DFT results

[HSE06 on r2SCAN geometries] amorphous In-Zn mixed oxide with a molar In-to-Zn ratio of 1:2, O atom (bonded to 3 In and 1 Zn; 2.93 Å from the defect) at an O vacancy (charge 0; the missing O was bonded to 2 In and 3 Zn; nearest metals Zn at 2.0 Å, In at 2.0 Å, Zn at 2.1 Å, In at 2.2 Å and Zn at 2.5 Å) (remark: such values missed their lab check; a learned potential made the glass; it may ionize in a larger cell): quadrupole coupling C_Q of ¹⁷O = -2.30 MHz
[transition-state theory on ωB97M-V//r2SCAN+rVV10] methylated amorphous SiO2 (a model of SiOCH), with 2.8 Si-CH3 and 1.4 OH per nm², reaction O-H* + SiH2(NEt2)2 → O-SiH(NEt2)2* + H2 (SiH2(NEt2)2 = bis(diethylamino)silane), 1.45 nm² cell, gas at 10 Pa (remark: r2SCAN+rVV10 missed its lab check on sticking probabilities; one patch of a glass that a learned potential made; the slab may have a lower form; with estimated vibrations): log10 of the net rate per site in s⁻¹, ignoring competing reactions (150 °C) = -10.4, log10 of the net rate per site in s⁻¹, ignoring competing reactions (250 °C) = -9.1, log10 of the net rate per site in s⁻¹, ignoring competing reactions (350 °C) = -8.2, log10 of the net rate per site in s⁻¹, ignoring competing reactions (450 °C) = -7.5
[GGA-PBEsol] H-saturated Si(100)-2×1 (two H per dimer, one on each Si), band of the antisymmetric C-H stretch of CH3 bonded to Si (6 modes per cell) at the reacting site after the step Si-H* + SiMe3(NMe2) → Si-SiMe3* + HNMe2, supercell cross-section 1.2 nm² (remark: the product may have lower forms): harmonic wavenumber (intensity-weighted mean) = 3033 cm-1
[r2SCAN molecular dynamics] β-Si3N4(0001) with 6.0 F and 6.0 NH per nm², recoil ejection of SiF from the surface, kick 25° from the outward normal at a random open azimuth to the group SiF as a whole, which has 3 Si-N bonds to the surface and whose Si lies 1.28 Å below the highest atom, 1.50 nm² cell at 0 K, one trajectory after a recoil of 21.89 eV: rise of the SiF (at 69.57 fs) = 3.50 Å, rise of the SiF (at 92.06 fs) = 4.02 Å, rise of the SiF (at 125.03 fs) = 4.52 Å
[transition-state theory on r2SCAN+rVV10 with rev-vdW-DF2's prefactor] Mn/β-Mo₂N(001) (single adatom, clean surface) (remark: this method missed its lab check on barriers; the slab's magnetism may be an artefact): rate per path of hopping in the easiest direction (25 °C) = 83000 s⁻¹, rate per path of hopping in the easiest direction (100 °C) = 2.8e+06 s⁻¹, rate per path of hopping in the easiest direction (250 °C) = 1.5e+08 s⁻¹, rate per path of hopping in the easiest direction (400 °C) = 1.4e+09 s⁻¹
[r²SCAN] a-In–Ga–Zn–O with cation ratio In:Ga:Zn = 2:1:1, Ga atom (bonded to 5 O; 3.33 Å from the defect) at interstitial H (charge -1; as a hydroxyl; nearest metals Zn at 2.5 Å, Zn at 2.6 Å, In at 2.6 Å, In at 2.8 Å and Ga at 2.8 Å) (remark: such values missed their lab check; a learned potential made the glass; metals trap two of the electrons, and in HSE06 such forms are almost never as stable as charge +1; includes a lasting rearrangement of the glass): quadrupole coupling C_Q of ⁷¹Ga = 14.0 MHz, field-gradient asymmetry η = 0.82
[CCSD(T)//PBE0-D3(BJ)] gas-phase reaction Al(CH3)2Cp → Al(cyclo[CCHCHCHCH])(CH3) + CH4 (remark: not checked against measurements): reaction enthalpy at 298 K = 200.3 kJ/mol
[HSE06//r2SCAN+rVV10] hydroxylated m-HfO₂(001) [7.6 bridging OH nm⁻², 3.8 OH nm⁻² → Cl], 1.05 nm^2 surface supercell: shift of the vacuum level from the unmodified surface (against the potential deep in the slab) = 0.85 eV
[vdW-DF2] Zr(NMe2)4 adsorbed on bare Ni(111), molecularly adsorbed at 1.20 per nm²: shortest bond from adsorbate Zr to surface Ni = 2.66 Å
[r2SCAN+rVV10] clean (110) surface of tungsten, reaction HfCp(OMe)3 → Hf(C5H5)(OMe)2* + OMe* (HfCp(OMe)3 = (cyclopentadienyl)trimethoxohafnium) at a full inhibitor layer of butanethiol (bound by BuSH → C4H9* + S* + ½ H2; 2.7 per nm²), simulation cell cross-section 1.48 nm² (remark: not checked against measurements; the inhibitors move aside, over an unknown barrier): reaction energy (from the separated reactants to the adsorbed products) = 0.36 eV
[transition-state theory on r2SCAN+rVV10] otherwise clean silicon (001)-(2×1) surface whose top atomic layer is germanium, reaction SiH2* → SiH* + H* (decomposition of an adsorbed fragment; the group's H moves to a surface Ge atom that is bonded to its site) bridging neighbouring atoms of two dimers in one row (Ge and Ge), periodic surface cell, 2.36 nm² (remark: this method missed its lab check on barriers; the reference surface relaxed to a lower form): log10 of the rate constant of crossing the barrier in s⁻¹ (400 °C) = 4.5, log10 of the rate constant of crossing the barrier in s⁻¹ (600 °C) = 6.5, log10 of the rate constant of crossing the barrier in s⁻¹ (800 °C) = 7.8, log10 of the rate constant of crossing the barrier in s⁻¹ (1000 °C) = 8.7
[r²SCAN] a-In–Ga–Zn–O with cation ratio In:Ga:Zn = 1:1:2, O atom (bonded to 2 Ga and 1 Zn; 2.88 Å from the defect) at interstitial H (charge -1; as a hydroxyl; nearest metals Zn at 2.4 Å, Zn at 2.5 Å, Zn at 2.6 Å, In at 2.8 Å and Zn at 3.1 Å) (remark: such values missed their lab check; a learned potential made the glass; it may ionize in a larger cell; metals trap two of the electrons, and in HSE06 such forms are almost never as stable as charge +1): quadrupole coupling C_Q of ¹⁷O = 4.49 MHz, field-gradient asymmetry η = 0.58
[ωB97M-V//r2SCAN+rVV10] a-Al₂O₃ slab with 7.2 surface OH per nm², reaction [C2H5O]* + Ru(EtCp)2 → EtCp* + [C2H5O]Ru(EtCp) (Ru(EtCp)2 = bis(ethylcyclopentadienyl)ruthenium) at a full inhibitor layer of ethanol (bound by EtOH + OH* → C2H5O* + H2O; 5.4 per nm²), simulation cell cross-section 1.11 nm² (remark: not checked against measurements; from a constrained structure, not a true saddle; one patch of a glass that a learned potential made; the slab has a lower form): transition-state energy (relative to the separated reactants) = 4.09 eV, activation barrier (from the adsorbed state) = 4.99 eV
[ωB97M-V//ωB97X-D3(BJ)] the gas-phase dissociative electron attachment e⁻ + InFCl2 → InCl2 + F⁻ (remark: not checked against measurements): thermochemical threshold energy at 0 K = 1.15 eV
[B2GP-PLYP-D3(BJ)//ωB97X-D3(BJ)] gas-phase ion-pair formation e⁻ + Si(nPr)(OMe)3 → Si(OMe)3⁻ + nPr⁺ (rearranged) + e⁻ (remark: not checked against measurements): thermochemical threshold energy at 0 K = 9.81 eV
[ωB97X-D3(BJ)] gaseous RuF(OH), name: fluoro(hydroxo)ruthenium: Ru-F distance = 1.891 Å, Ru-O distance = 1.891 Å, F-Ru-O angle = 180 degrees